DFT results

With SCAN+rVV10, we obtain for Ta3TiRu2Rh2Co4Al4 (Fmm2) (remark: doubtful: it includes the strain energy of another functional's geometry) an energy of mixing from Ti2RuRhCo2Al2 and Ta2RuRhCo2Al2 in the P-4m2 structure of -0.932 meV/atom.